DFT results

ωB97M-V/SMD//B3LYP-D4 with no outer waters predicts that the aqueous conversion of [In(C3H6NO2)(H2O)4]²⁺ (octahedral, singlet, ligand bound by 1 amine N and 1 carboxyl O) to [In(C3H7NO2)(OH)(H2O)5]²⁺ (pentagonal bipyramidal, singlet, ligand bound by 1 carboxyl O, protonated at amine N) (balanced by liquid water; ligand, in any protonation state: L-alaninate) (remark: not checked against measurements) has a Gibbs energy change under standard-state conditions at 25 °C of 26.7 kJ mol⁻¹. PBE0-D3(BJ)/SMD//B3LYP-D4 with no outer waters predicts that the aqueous conversion of [Co(HO2)(H2O2)(O2)(H2O)3] (octahedral, quintet, ligand bound by 2 O and 1 OH, protonated at O ×2 and coordinated O) to [Co(HO2)3(H2O)3] (octahedral, singlet, ligand bound by 3 O, protonated at O ×3) (balanced by liquid water; ligand, in any protonation state: peroxide) (remark: not checked against measurements; a ligand is largely a radical, so the oxidation state is only formal) has a Gibbs energy change under standard-state conditions at 25 °C of 54.5 kJ mol⁻¹. ωB97M-V/SMD//B3LYP-D4 with no outer waters predicts that the aqueous conversion of [HfCl3(H2O)5]⁺ (dodecahedral, singlet) to [HfCl3(H2O)4]⁺ (pentagonal bipyramidal, singlet) (balanced by liquid water) (remark: not checked against measurements) has a Gibbs energy change under standard-state conditions at 25 °C of -14.0 kJ mol⁻¹. LC-ωPBE-D3(BJ)/SMD//B3LYP-D4 with no outer waters predicts that the aqueous conversion of [Sn(C6H5N3)(OH)(H2O)2]⁺ (distorted seesaw, singlet, ligand bound by 1 ring N, protonated at ring N) to [Sn(C6H4N3)(H2O)3]⁺ (seesaw, singlet, ligand bound by 1 ring N) (balanced by liquid water; ligand, in any protonation state: benzotriazole) (remark: not checked against measurements) has a Gibbs energy change under standard-state conditions at 25 °C of 8.2 kJ mol⁻¹. PBE0-D3(BJ)/SMD//B3LYP-D4 with no outer waters predicts that the aqueous conversion of [Cu(NO3)2(H2O)4] (octahedral, doublet, ligand bound by 2 O) to [Cu(NO3)2(H2O)2] (square planar, doublet, ligand bound by 2 O) (balanced by liquid water; ligand, in any protonation state: nitrate) (remark: not checked against measurements) has a Gibbs energy change under standard-state conditions at 25 °C of -2.7 kJ mol⁻¹. PBE0-D3(BJ)/SMD//B3LYP-D4 with no outer waters predicts that the aqueous conversion of [Cu(C3H5O3)(H2O)4]⁺ (octahedral, doublet, ligand bound by 1 alcohol OH and 1 carboxyl O, protonated at coordinated alcohol O) to [Cu(C3H5O3)(H2O)3]⁺ (square pyramidal, doublet, ligand bound by 1 alcohol OH and 1 carboxyl O, protonated at coordinated alcohol O) (balanced by liquid water; ligand, in any protonation state: L-lactate) (remark: not checked against measurements) has a Gibbs energy change under standard-state conditions at 25 °C of -1.9 kJ mol⁻¹. LC-ωPBE-D3(BJ)/SMD//B3LYP-D4 with no outer waters predicts that the aqueous conversion of [VOF3(H2O)]⁻ (distorted trigonal bipyramidal, doublet) to [VOF3(H2O)2]⁻ (octahedral, doublet) (water in the balanced reaction taken as liquid) (remark: not checked against measurements) has a Gibbs energy change under standard-state conditions at 25 °C of 16.9 kJ mol⁻¹. LC-ωPBE-D3(BJ)/SMD//B3LYP-D4 with no outer waters predicts that the aqueous conversion of [YF2(H2O)6]⁺ (dodecahedral, singlet) to [YF2(H2O)5]⁺ (pentagonal bipyramidal, singlet) (water in the balanced reaction taken as liquid) (remark: not checked against measurements) has a Gibbs energy change under standard-state conditions at 25 °C of -6.1 kJ mol⁻¹. LC-ωPBE-D3(BJ)/SMD//B3LYP-D4 with no outer waters gives the aqueous conversion of [Zn(C3H10N2)(H2O)4]²⁺ (octahedral, singlet, ligand bound by 2 amine N) to [Zn(C3H10N2)(H2O)3]²⁺ (trigonal bipyramidal, singlet, ligand bound by 2 amine N) (balanced by liquid water; ligand, in any protonation state: 1,3-diaminopropane) (remark: not checked against measurements) a Gibbs energy change under standard-state conditions at 25 °C of -5.4 kJ mol⁻¹. PBE0-D3(BJ)/SMD//B3LYP-D4 with no outer waters predicts that the aqueous conversion of [MgF(OH)(H2O)4] (distorted octahedral, singlet) to [MgF(OH)(H2O)2] (tetrahedral, singlet) (water in the balanced reaction taken as liquid) (remark: not checked against measurements) has a Gibbs energy change under standard-state conditions at 25 °C of -6.8 kJ mol⁻¹. LC-ωPBE-D3(BJ)/SMD//B3LYP-D4 with no outer waters gives the aqueous conversion of [Zr(CHO2)(OH)3(H2O)2] (distorted octahedral, singlet, ligand bound by 1 carboxyl O) to [Zr(CHO2)(OH)3(H2O)3] (pentagonal bipyramidal, singlet, ligand bound by 1 carboxyl O) (balanced by liquid water; ligand, in any protonation state: formate) (remark: not checked against measurements) a Gibbs energy change under standard-state conditions at 25 °C of 38.4 kJ mol⁻¹. ωB97M-V/SMD//B3LYP-D4 with no outer waters gives the aqueous conversion of [Cu(C3H4N2)2]⁺ (linear, singlet, ligand bound by 2 ring N, protonated at ring N ×2) to [Cu(C3H4N2)2(H2O)]⁺ (T-shaped, singlet, ligand bound by 2 ring N, protonated at ring N ×2) (balanced by liquid water; ligand, in any protonation state: imidazole) (remark: not checked against measurements) a Gibbs energy change under standard-state conditions at 25 °C of 11.2 kJ mol⁻¹. r2SCAN-D4/SMD//B3LYP-D4 with no outer waters predicts that the aqueous conversion of [Cd(HO2)(H2O)5]⁺ (octahedral, singlet, ligand bound by 1 O, protonated at O) to [Cd(H2O2)(OH)(H2O)4]⁺ (octahedral, singlet, ligand bound by 1 OH, protonated at O and coordinated O) (balanced by liquid water; ligand, in any protonation state: peroxide) (remark: not checked against measurements; a structure keeps a stray imaginary mode) has a Gibbs energy change under standard-state conditions at 25 °C of -3.0 kJ mol⁻¹. LC-ωPBE-D3(BJ)/SMD//B3LYP-D4 with no outer waters predicts that the aqueous conversion of [HfF(OH)2(H2O)4]⁺ (pentagonal bipyramidal, singlet) to [HfF(OH)2(H2O)3]⁺ (octahedral, singlet) (water in the balanced reaction taken as liquid) (remark: not checked against measurements) has a Gibbs energy change under standard-state conditions at 25 °C of -17.6 kJ mol⁻¹. r2SCAN-D4/SMD//B3LYP-D4 with no outer waters predicts that the aqueous conversion of [Ni(OH)3(H2O)3]⁻ (distorted octahedral, triplet) to [Ni(OH)3(H2O)2]⁻ (square pyramidal, triplet) (water in the balanced reaction taken as liquid) (remark: not checked against measurements) has a Gibbs energy change under standard-state conditions at 25 °C of 0.5 kJ mol⁻¹. ωB97M-V/SMD//B3LYP-D4 with no outer waters predicts that the aqueous conversion of [Bi(H3SiO4)(H2O)7]²⁺ (dodecahedral, singlet, ligand bound by 1 O, protonated at O ×3) to [Bi(H3SiO4)(H2O)5]²⁺ (pentagonal pyramidal, singlet, ligand bound by 1 O, protonated at O ×3) (balanced by liquid water; ligand, in any protonation state: silicate) (remark: not checked against measurements) has a Gibbs energy change under standard-state conditions at 25 °C of -6.6 kJ mol⁻¹. PBE0-D3(BJ)/SMD//B3LYP-D4 with no outer waters gives the aqueous conversion of [Ga(C2H8N2)(OH)(H2O)3]²⁺ (octahedral, singlet, ligand bound by 2 amine N) to [Ga(C2H8N2)(OH)(H2O)2]²⁺ (trigonal bipyramidal, singlet, ligand bound by 2 amine N) (balanced by liquid water; ligand, in any protonation state: ethylenediamine) (remark: not checked against measurements) a Gibbs energy change under standard-state conditions at 25 °C of 9.3 kJ mol⁻¹. PBE0-D3(BJ)/SMD//B3LYP-D4 with no outer waters predicts that the aqueous conversion of [Sr(C2O4)(H2O)6] (square antiprismatic, singlet, ligand bound by 2 carboxyl O) to [Sr(C2O4)(H2O)7] (square antiprismatic, singlet, ligand bound by 1 carboxyl O) (balanced by liquid water; ligand, in any protonation state: oxalate) (remark: not checked against measurements) has a Gibbs energy change under standard-state conditions at 25 °C of 12.9 kJ mol⁻¹. LC-ωPBE-D3(BJ)/SMD//B3LYP-D4 with no outer waters gives the aqueous conversion of [Mg(H3SiO4)(H2O)5]⁺ (octahedral, singlet, ligand bound by 1 O, protonated at O ×3) to [Mg(H3SiO4)(H2O)4]⁺ (trigonal bipyramidal, singlet, ligand bound by 1 O, protonated at O ×3) (balanced by liquid water; ligand, in any protonation state: silicate) (remark: not checked against measurements) a Gibbs energy change under standard-state conditions at 25 °C of 0.2 kJ mol⁻¹. r2SCAN-D4/SMD//B3LYP-D4 with no outer waters gives the aqueous conversion of [MoF(OH)4(H2O)]⁻ (distorted octahedral, triplet) to [MoOF(OH)2(H2O)]⁻ (trigonal bipyramidal, singlet) (balanced by liquid water) (remark: not checked against measurements) a Gibbs energy change under standard-state conditions at 25 °C of 49.0 kJ mol⁻¹. LC-ωPBE-D3(BJ)/SMD//B3LYP-D4 with no outer waters gives the aqueous conversion of [Ru(C2H3O3)(H2O)4]²⁺ (octahedral, doublet, ligand bound by 1 alcohol OH and 1 carboxyl O, protonated at coordinated alcohol O) to [Ru(C2H4O3)(OH)(H2O)4]²⁺ (octahedral, doublet, ligand bound by 1 carboxyl O, protonated at alcohol O and carboxyl O) (balanced by liquid water; ligand, in any protonation state: glycolate) (remark: not checked against measurements) a Gibbs energy change under standard-state conditions at 25 °C of 33.5 kJ mol⁻¹. r2SCAN-D4/SMD//B3LYP-D4 with no outer waters gives the aqueous conversion of [Ti(C4H4O6)(OH)2(H2O)2] (distorted octahedral, singlet, ligand bound by 1 alcohol O and 1 carboxyl O, protonated at alcohol O and carboxyl O) to [Ti(C4H4O6)(OH)2(H2O)] (octahedral, singlet, ligand bound by 1 alcohol OH and 2 carboxyl O, protonated at alcohol O and coordinated alcohol O) (balanced by liquid water; ligand, in any protonation state: L-tartrate) (remark: not checked against measurements) a Gibbs energy change under standard-state conditions at 25 °C of 11.8 kJ mol⁻¹. ωB97M-V/SMD//B3LYP-D4 with no outer waters gives the aqueous conversion of [Mn(H2O)6]²⁺ (octahedral, sextet) to [Mn(H2O)5]²⁺ (trigonal bipyramidal, sextet) (balanced by liquid water) (remark: not checked against measurements) a Gibbs energy change under standard-state conditions at 25 °C of 18.7 kJ mol⁻¹. LC-ωPBE-D3(BJ)/SMD//B3LYP-D4 with no outer waters predicts that the aqueous conversion of [Fe(C4H5O4)(OH)(H2O)4]⁺ (octahedral, sextet, ligand bound by 1 carboxyl O, protonated at carboxyl O) to [Fe(C4H5O4)(OH)(H2O)3]⁺ (octahedral, sextet, ligand bound by 2 carboxyl O, protonated at carboxyl O) (balanced by liquid water; ligand, in any protonation state: succinate) (remark: not checked against measurements) has a Gibbs energy change under standard-state conditions at 25 °C of 1.1 kJ mol⁻¹. LC-ωPBE-D3(BJ)/SMD//B3LYP-D4 with no outer waters predicts that the aqueous conversion of [Ti(C5H7O2)(OH)(H2O)3]²⁺ (octahedral, singlet, ligand bound by 2 carbonyl O) to [Ti(C5H7O2)(OH)(H2O)4]²⁺ (pentagonal bipyramidal, singlet, ligand bound by 2 carbonyl O) (balanced by liquid water; ligand, in any protonation state: acetylacetonate) (remark: not checked against measurements) has a Gibbs energy change under standard-state conditions at 25 °C of 33.8 kJ mol⁻¹. LC-ωPBE-D3(BJ)/SMD//B3LYP-D4 with no outer waters predicts that the aqueous conversion of [BaCl(OH)(H2O)7] (distorted tricapped trigonal prismatic, singlet) to [BaCl(OH)(H2O)3] (trigonal bipyramidal, singlet) (water in the balanced reaction taken as liquid) (remark: not checked against measurements) has a Gibbs energy change under standard-state conditions at 25 °C of -7.9 kJ mol⁻¹. PBE0-D3(BJ)/SMD//B3LYP-D4 with no outer waters gives the conversion of singlet octahedral [ZnBr(H2O)5]⁺ to singlet trigonal bipyramidal [ZnBr(H2O)4]⁺ in aqueous solution (water in the balanced reaction taken as liquid) (remark: not checked against measurements) a Gibbs energy change under standard-state conditions at 25 °C of -5.4 kJ mol⁻¹. ωB97M-V/SMD//B3LYP-D4 with 12 explicit outer waters and a learned potential's vibrations predicts that the aqueous conversion of [La(C2H4O7P2)(H2O)5]⁻ (square antiprismatic, singlet, ligand bound by 3 phosphoryl O, protonated at alcohol O) to [La(C2H4O7P2)(H2O)4]⁻ (capped trigonal prismatic, singlet, ligand bound by 3 phosphoryl O, protonated at alcohol O) (balanced by liquid water; ligand, in any protonation state: 1-hydroxyethane-1,1-diphosphonate) (remark: not checked against measurements; unsure by about 10 kJ/mol) has a Gibbs energy change under standard-state conditions at 25 °C of 13.0 kJ mol⁻¹. ωB97M-V/SMD//B3LYP-D4 with 12 explicit outer waters and a learned potential's vibrations predicts that the aqueous conversion of [Y(HO2)(H2O)6]²⁺ (dodecahedral, singlet, ligand bound by 1 O and 1 OH, protonated at coordinated O) to [Y(HO2)(H2O)8]²⁺ (capped square antiprismatic, singlet, ligand bound by 1 O, protonated at O) (balanced by liquid water; ligand, in any protonation state: peroxide) (remark: not checked against measurements; unsure by about 10 kJ/mol) has a Gibbs energy change under standard-state conditions at 25 °C of 24.0 kJ mol⁻¹. ωB97M-V/SMD//B3LYP-D4 with no outer waters gives the aqueous conversion of [Bi(C2O4)(H2O)6]⁺ (square antiprismatic, singlet, ligand bound by 2 carboxyl O) to [Bi(C2O4)(H2O)5]⁺ (pentagonal bipyramidal, singlet, ligand bound by 2 carboxyl O) (balanced by liquid water; ligand, in any protonation state: oxalate) (remark: not checked against measurements) a Gibbs energy change under standard-state conditions at 25 °C of -4.6 kJ mol⁻¹. PBE0-D3(BJ)/SMD//B3LYP-D4 with no outer waters gives the aqueous conversion of [Ba(C2H3O2)(H2O)7]⁺ (distorted dodecahedral, singlet, ligand bound by 1 carboxyl O) to [Ba(C2H3O2)(H2O)8]⁺ (capped square antiprismatic, singlet, ligand bound by 1 carboxyl O) (balanced by liquid water; ligand, in any protonation state: acetate) (remark: not checked against measurements) a Gibbs energy change under standard-state conditions at 25 °C of 11.3 kJ mol⁻¹. LC-ωPBE-D3(BJ)/SMD//B3LYP-D4 with no outer waters predicts that the aqueous conversion of [Cd(HO2)2(H2O)4] (octahedral, singlet, ligand bound by 2 O, protonated at O ×2) to [Cd(HO2)2(H2O)3] (square pyramidal, singlet, ligand bound by 2 O, protonated at O ×2) (balanced by liquid water; ligand, in any protonation state: peroxide) (remark: not checked against measurements) has a Gibbs energy change under standard-state conditions at 25 °C of -10.6 kJ mol⁻¹.